Computed values

Q: What does r2SCAN+rVV10 give for TiAt2 (space group P-3m1)?
A: The electron mass m* in the basal (ab) plane is 2.2 m₀ and the electron effective mass along c is 6.5 m₀.

Q: What does r²SCAN give for LaNi6Ga6 (space group Immm)?
A: The interband ε_2 at 3 eV is 13 and the interband ε_2 at 5 eV is 10.